According to DFT-r2SCAN, trigonal ordered Cd₀.₅Zn₀.₅Se₀.₅Te₀.₅ (space group P3m1, #156) (under biaxial strain of -4.5% in the (0001) plane) has a ΔE vs. the undeformed cell of 34.55 meV atom⁻¹ and a direction-averaged in-plane stress σip (positive for tension) of -4.530 GPa.
According to r2SCAN+rVV10, HfSnPtSe6 (space group R3) (+2.4% biaxial strain in the (0001) plane, other dimensions held) has a ΔE vs. the undeformed cell of 11.59 meV atom⁻¹ and a direction-averaged in-plane stress σip (positive for tension) of 2.972 GPa.
At the DFT-r2SCAN level, KLaS2 (space group R-3m) (+3% uniaxial strain along [1-100]) shows a ΔE vs. the undeformed cell of 5.701 meV atom⁻¹ and a σ (uniaxial, tension positive) of 2.111 GPa.
According to DFT-r2SCAN, Cs2HgClBr3 (space group Immm) (+0.5% biaxial strain in the (100) plane) has a ΔE vs. the undeformed cell of 0.189 meV atom⁻¹ and a direction-averaged in-plane stress σip (positive for tension) of 0.153 GPa.
According to PET-OMat-S+D3(BJ) (machine-learned potential), HfZrSnSe6 (space group P312) (-1.5% biaxial strain in the (0001) plane) has a ΔE vs. the undeformed cell of 4.330 meV atom⁻¹ and a direction-averaged in-plane stress σip (positive for tension) of -1.891 GPa.
According to DFT-PBEsol, trigonal Nb₂TiBaO₈ (space group P3̄m1, #164) (+3% axial strain along [112̄0] at fixed cross-section) has a ΔE vs. the undeformed cell of 6.167 meV atom⁻¹ and a σ (uniaxial, tension positive) of 3.938 GPa.
According to GFN1-xTB (tight binding), wurtzite InN (space group P63mc) (+1.8% shear strain between [1-100] and [11-20]) has a ΔE vs. the undeformed cell of 0.542 meV atom⁻¹ and a shearing stress of 0.558 GPa.
At the Stillinger-Weber (force field) level, cinnabar-type cadmium telluride (space group P3₁21, #152) (-0.5% uniaxial strain parallel to [11̄00]) shows a ΔE vs. the undeformed cell of 0.058 meV atom⁻¹ and a σ (uniaxial, tension positive) of -0.113 GPa.